Computed values

r2SCAN+D3(BJ) predicts that the WTiO3 (001) surface (C2/m, #12) (13.3 Å thick layer) has a surface energy of 1.37 J/m².
DFT-HSE06 gives the Cu3Ag2 (101) surface (I4/mmm, #139) (8.2 Å thick layer) a computed band gap of 0.00 eV.
DFT-r2SCAN predicts that Os2CeSi2 (I4/mmm, #139) has a volume of 17.1 Å³ per atom.
DFT (LDA) predicts that neutral In_Al in AlIn3N4 (Pmn2_1, #31) (32-atom supercell) has a computed widest gap near the Fermi level of 0.278 eV and a computed gap between filled and empty levels of 0.278 eV.
DFT-PBEsol gives the AlAuHf (11-20) surface (P-6m2, #187) (4.4 Å thick layer) a work function of 4.55 eV.
DFT-PBEsol predicts that the (100) surface of YFe4Ge2 (P42/mnm) (3.6 Å film) has a mean distance to the nearest neighbour of 2.301 Å, a distance between the film's outermost nuclei of 2.985 Å and a shortest distance between two atoms of 2.140 Å.
MACE-MPA-0 (machine-learned potential) gives FeCo3 (Pm-3m) (remark: doubtful: the cell and its end members may not have kept one structure) an energy of mixing from Fe and Co in the Fm-3m structure of -12.11 meV/atom.
r2SCAN+D3(BJ) gives the Cd4MgS3Se2 (11-20) surface (R3m, #160) (8.3 Å thick layer) an electron affinity of 3.99 eV.
DFT-PBEsol predicts that PtNiTa5Ti (Pmm2, #25) has a longitudinal speed of sound in a polycrystal of 4.861 km/s, a transverse speed of sound in a polycrystal of 2.640 km/s and an elastic Debye temperature of 346.4 K.
r2SCAN+D3(BJ) gives P_Se in WTa3S6Se2 (Imm2, #44) (sublattice concentration 1/4) a lattice constant a of 3.315 Å, a lattice constant b of 24.37 Å, a lattice constant c of 5.744 Å, a mean distance from the doped site to its 3 nearest neighbours of 2.441 Å and a change in volume per atom of -1.049 %.
DFT-r2SCAN gives Sc4S (R-3m) a lattice constant a of 3.434 Å, a lattice constant c of 33.52 Å, a density of 3.082 g/cm³, a mean distance to the nearest neighbour of 2.855 Å and a shortest distance between two atoms of 2.552 Å.
DFT-PBEsol gives SnAu2Mg4 (R-3m, #166) a lowest optical phonon at the zone centre (negative if imaginary) of 50.88 cm⁻¹.
DFT-HSE06 gives PdKRbBr4 (Pmmm, #47) a computed widest gap near the Fermi level of 2.728 eV and a computed gap between filled and empty levels of 2.728 eV.
DFT-HSE06 predicts that neutral V_Mn in Al4Ni2Mn (R-3m, #166) (28-atom supercell) has a density of states within about 0.4 eV of the Fermi level of 0.234 states/eV per atom, a spin polarisation near the Fermi level of 16.40 %, a net spin moment of the cell of 9.733 μB and a largest spin moment on one atom of 3.715 μB.
DFT-PBEsol gives the Cu3Ca2O5 (100) surface (Cmmm, #65) (3.8 Å thick layer) a density of states within about 0.2 eV of the Fermi level of 0.564 states/eV per atom.
BEEF-vdW predicts that neutral Sr_Ca (site 3 of 3) in Ag6Ca5Sr (P2/m, #10) (supercell size: 24 atoms, reference: pure elements) (remark: doubtful: it includes the strain energy of another functional's geometry) has a defect formation energy of 0.24 eV.
PBEsol+DMFT predicts that Mo5Ir4Rh (P4/mmm) has a largest lasting moment of a d shell in the paramagnet of 0.100 μB, a largest instantaneous moment of a d shell of 1.766 μB and a mass enhancement of the quasiparticles of 1.085.
DFT (LDA) gives Se_S in germanium disulphide (GeS2) (P4_2/nmc, #137) (sublattice concentration 1/16) a substitution energy of 0.42 eV.
DFT-r2SCAN predicts that neutral V_Cr in Cr2SrK2O8 (R-3m, #166) (26-atom supercell) (remark: doubtful: the cell's symmetry or starting geometry may have kept it from a lower structure) has a net spin moment of the cell of 6 μB and a largest spin moment on one atom of 1.505 μB.
DFT (LDA) gives As substituting for Te (site 1 of 2) in CdZn3S2Te2 (P3m1) (1 in 8) (remark: doubtful: it includes the strain energy of another functional's geometry) a substitution energy of 0.87 eV.
HSE12s predicts that the Hf2CBi (11-20) surface (P6_3/mmc, #194) (8.5 Å thick layer) has a computed band gap of 0.00 eV.
r2SCAN+SOC predicts that Ga2ZnRhSc4 (R-3m, #166) has a density of states within about 0.4 eV of the Fermi level of 0.490 states/eV per atom.
DFT-r2SCAN predicts that Hf2NbAl (P4/mmm) has a lattice constant a of 4.418 Å and a lattice constant c of 3.949 Å.
DFT-PBEsol predicts that Sb substituting for Ge in Mg2YCu2Ge2 (R-3m) (1 in 8) has a substitution energy of 0.50 eV.